Calculated properties

r²SCAN predicts that the (001) surface of Ba4Ir3O10 in Cmce (ending in half a plane of O over O) has a specific surface energy of 0.93 J m-2.
r²SCAN predicts that the (101) surface of Sr2Cu2ZnO2S2 in I4/mmm (ending in half a plane of ZnO over S) has a specific surface energy of 0.84 J m-2.
r2SCAN+U gives the (110) CoO5Sn2 surface in Cmcm (top layer 2 O, then O) a specific surface energy of 0.90 J m-2.
r2SCAN+rVV10 gives the (001) BiGeLa4Te2 surface in P2/m (top layer half a plane of BiTe, then 2 La) a specific surface energy of 1.23 J m-2.
r²SCAN predicts that the (110) surface of Nb3Ga2 in P4/mbm (ending in half a plane of Nb2Ga2 over Ga) has a specific surface energy of 2.65 J m-2.
r2SCAN+rVV10 gives the (10-1) HfSe3 surface in P21/m (top layer Se, then 2 Se) a specific surface energy of 0.34 J m-2.
r²SCAN gives the (110) surface of SrAl4O7 in C2/c (ending in AlO over O) a specific surface energy of 1.55 J m-2.
r2SCAN+U gives the (0001) surface of YCrSeO6 in P-31c (ending in half a plane of CrSe over 3 O) a specific surface energy of 1.06 J m-2.
r²SCAN predicts that the (110) Ba3Ge5 surface in Cmcm (top layer Ge, then Ge and 2 Ba) has a specific surface energy of 0.56 J m-2.
r²SCAN gives the (01-12) Ca2Ir3Mn surface in R-3m (top layer half a plane of MnIr, then Ca) a specific surface energy of 1.48 J m-2.
r2SCAN+rVV10 gives the (100) surface of CsSnI3 in P4/mbm (ending in I over CsSnI) a specific surface energy of 0.16 J m-2.
r²SCAN predicts that the (01-12) surface of K2LiAlH6 in R-3m (ending in K over H) has a specific surface energy of 0.35 J m-2.
r2SCAN+rVV10 predicts that the (100) surface of CsSeCN in Pnma (ending in Se over CsC) has a specific surface energy of 0.23 J m-2.
r²SCAN gives the (105) Al5CoMn4 surface in P4/mmm (top layer Al5CoMn4, then Al5CoMn4) a specific surface energy of 1.73 J m-2.
r²SCAN gives the (010) B3Ti2 surface in Cmcm (top layer Ti, then B) a specific surface energy of 2.47 J m-2.
r²SCAN gives the (100) AsNdOZn surface in P4/nmm (top layer AsNdOZn, then AsNdOZn) a specific surface energy of 1.01 J m-2.
r²SCAN predicts that the (110) AuCa surface in Cmcm (top layer Ca, then Au) has a specific surface energy of 0.81 J m-2.
r²SCAN gives the (001) AlGeSc surface in Cmcm (top layer half a plane of Al, then ScGe) a specific surface energy of 1.21 J m-2.
r²SCAN gives the (100) surface of La3Ni in Pnma (ending in 2 La over Ni) a specific surface energy of 0.90 J m-2.
r2SCAN+rVV10 gives the (01-11) Nd2S2Te surface in P-3m1 (top layer S, then Nd) a specific surface energy of 0.60 J m-2.
r2SCAN+rVV10 gives the (0001) ScSe3Si surface in R-3 (top layer 3 Se, then Si) a specific surface energy of 0.14 J m-2.
r2SCAN+rVV10 predicts that the (110) zinc-blende CdSe surface in F-43m (top layer CdSe, then CdSe) has a specific surface energy of 0.47 J m-2.
r²SCAN predicts that the (010) Co4GaY4 surface in C2/m (top layer Co4GaY4, then Co4GaY4) has a specific surface energy of 1.43 J m-2.
r²SCAN predicts that the (20-1) F3In2 surface in C2/m (top layer F, then In) has a specific surface energy of 0.30 J m-2.
r²SCAN gives the (0001) Cr2O8RbSc surface in P-3m1 (top layer half a plane of Rb, then O) a specific surface energy of 0.24 J m-2.
r²SCAN predicts that the (101) PbU surface in I41/amd (top layer U, then Pb) has a specific surface energy of 1.22 J m-2.
r²SCAN gives the (101) MnSe3Y surface in Pnma (top layer Se, then Y) a specific surface energy of 0.34 J m-2.
r2SCAN+U predicts that the (110) Cs2F6KMo surface in Fm-3m (top layer 2 F, then Cs2KMoF2) has a specific surface energy of 0.38 J m-2.
r²SCAN predicts that the (01-12) C4NbZr3 surface in R-3m (top layer half a plane of Zr, then 2 C) has a specific surface energy of 2.82 J m-2.
r²SCAN predicts that the (101) Ni2Sb2Sr surface in I4/mmm (top layer Sb, then Ni) has a specific surface energy of 0.80 J m-2.
r2SCAN+rVV10 predicts that the (10-1) surface of C6H6CuN8O4 in P21/c (ending in OH over N) has a specific surface energy of 0.29 J m-2.
r²SCAN gives the (101) surface of Co3Ni4 in I4/mmm (ending in Ni over Co, Ni, Co, Ni and Co) a specific surface energy of 2.57 J m-2.